With DFT (r2SCAN), we obtain for a Ga atom (bonded to 4 O; 3.29 Å from the defect) at an O vacancy holding one H (charge -1; as H on metal; the missing O was bonded to 1 In and 2 Ga; nearest metals Ga at 1.4 Å, Ga at 1.6 Å, In at 2.4 Å, Ga at 2.8 Å and Ga at 3.4 Å) in a-InGaO (In:Ga = 1:5) (remark: such values missed their lab check; a learned potential made the glass; metals trap two of the electrons, and in HSE06 such forms are almost never as stable as charge +1) a gallium-71 quadrupolar coupling C_Q of -24.3 MHz and an electric-field-gradient (EFG) asymmetry η of 0.60.

Calculations on a Ga atom (bonded to 4 O; 3.87 Å from the defect) at interstitial H (charge +1; as a hydroxyl; nearest metals Ga at 2.3 Å, Ga at 2.6 Å, Ga at 2.7 Å, Ga at 2.7 Å and Ga at 2.9 Å) in Ga2O3 (amorphous) with HSE06 on r²SCAN geometries (remark: such values missed their lab check; a learned potential made the glass) yield a gallium-71 quadrupolar coupling C_Q of -20.9 MHz.

With DFT (r2SCAN), we obtain for a Ga atom (bonded to 4 O; to 5 O without the defect; 3.87 Å from the defect) at an O vacancy holding one H (charge -1; as H on metal; the missing O was bonded to 3 Ga; nearest metals Ga at 1.9 Å, Ga at 2.0 Å, Ga at 2.5 Å, Ga at 2.9 Å and Zn at 3.0 Å) in amorphous Ga-Zn oxide (Ga:Zn = 5:1) (remark: such values missed their lab check; a learned potential made the glass; metals trap two of the electrons; includes a lasting rearrangement of the glass) a gallium-71 quadrupolar coupling C_Q of 22.6 MHz and an electric-field-gradient (EFG) asymmetry η of 0.60.

Calculations on a Ga atom (bonded to 4 O; 3.50 Å from the defect) at interstitial H (charge -1; as a hydroxyl; nearest metals Ga at 2.5 Å, Zn at 2.5 Å, Zn at 2.5 Å, Ga at 3.0 Å and Ga at 3.0 Å) in a-GaZnO (Ga:Zn = 2:1) with DFT (r2SCAN) (remark: such values missed their lab check; a learned potential made the glass; metals trap two of the electrons; includes a lasting rearrangement of the glass) yield a gallium-71 quadrupolar coupling C_Q of -12.5 MHz and an electric-field-gradient (EFG) asymmetry η of 0.67.

With HSE06 on r²SCAN geometries, we obtain for a Ga atom (bonded to 4 O at 1.77 to 1.94 Å) in a-InGaO (In:Ga = 1:2) (sample 4, generated by quenching, no defect introduced) (remark: such values missed their lab check; a learned potential made the glass) a gallium-71 quadrupolar coupling C_Q of 23.4 MHz.

Calculations on a Ga atom (bonded to 4 O; 3.99 Å from the defect) at an O vacancy holding one H (charge -1; as H on metal; the missing O was bonded to 2 Ga and 2 Zn; nearest metals Ga at 1.1 Å, Ga at 1.7 Å, Zn at 2.3 Å, Zn at 2.4 Å and Zn at 3.5 Å) in a-GaZnO (Ga:Zn = 1:1) with DFT (r2SCAN) (remark: such values missed their lab check; a learned potential made the glass; metals trap two of the electrons) yield a gallium-71 quadrupolar coupling C_Q of 19.9 MHz and an electric-field-gradient (EFG) asymmetry η of 0.86.

With HSE06 on r²SCAN geometries, we obtain for a Ga atom (with a share of the trapped electrons; neighbours O at 1.90, 1.93 and 1.96 Å; nearest metal Ga at 2.42 Å; 1.24 Å from the defect) at an O vacancy (charge 0; the missing O was bonded to 3 Ga; nearest metals Ga at 1.2 Å, Ga at 1.7 Å, Ga at 3.0 Å, Zn at 3.1 Å and Ga at 3.5 Å) in amorphous In-Ga-Zn oxide (In:Ga:Zn = 1:4:1) (remark: such values missed their lab check; a learned potential made the glass; the sign means little, as η is near 1) a gallium-71 quadrupolar coupling C_Q of 15.3 MHz and an electric-field-gradient (EFG) asymmetry η of 0.98.